Simulation summary

Calculations on Zr₄MoGa₃ (space group I4/mcm) with MACE-MPA-0 (machine-learned potential) yield a ΔE_f of -0.53 eV/atom. With PET-OMAD-S (machine-learned potential), we obtain for YPd₂Ga (space group Pnma) a ΔE_f of -0.91 eV/atom.